DFT results

When Hf₃TaIn₈ [I4/mmm, tetragonal] is calculated with r²SCAN+SOC, the energy of formation is -0.13 eV per atom.

We ran PBEsol on CdCuVO₄ [Cm, monoclinic] and found that its net moment is 0.01 μB per atom.

We ran vdW-DF-C09 on YCoIn₅ [P4/mmm, tetragonal] and found that its volume is 21.7 Å³ per atom.

We ran r²SCAN+D3(BJ)-ATM on Ti2Ge5C7 [R3m] (-2.4% biaxial strain in the (0001) plane) and found that its volume is 11.8 Å³ per atom.